Calculations on Pd2BiF8 (C2/m, no. 12) with r2SCAN+rVV10 yield an elastic stiffness C44 of 10.7 GPa, an elastic stiffness C55 of 17.6 GPa, an elastic stiffness C66 of 13.9 GPa, an elastic stiffness C15 of -21.7 GPa, an elastic stiffness C25 of 4.7 GPa and an elastic stiffness C35 of -9.2 GPa.
Calculations on Ga3In14Pt2O8F15 (R-3, no. 148) with r2SCAN shifted to the HSE06 gap yield an energy at which direct absorption first reaches 1 per micrometre of 3.12 eV, a calculated energy difference ΔE (absorption onset minus band gap) of 0.05 eV, an energy at which direct absorption first reaches 10 per micrometre of 3.31 eV, a direct absorption coefficient at 589 nm of 0.00 per μm and a η_max of an ideal 0.5 μm thick solar cell (direct transitions only) of 3.4 %.
With r2SCAN+U shifted to the HSE06 gap, we obtain for trigonal weberite GaMnNa2F7 a long-wavelength refractive index of 1.41, an ion-clamped dielectric constant of 1.99, an index of refraction n for 589 nm light of 1.42, a birefringence Δn at long wavelengths of 0.003, a double refraction for 589 nm light of 0.003 and an Abbe value of 79.
Calculations on GdLiNa2Br6 (R3, no. 146) with HSE yield a calculated smallest valence-to-conduction band separation at the same k-point of 5.48 eV.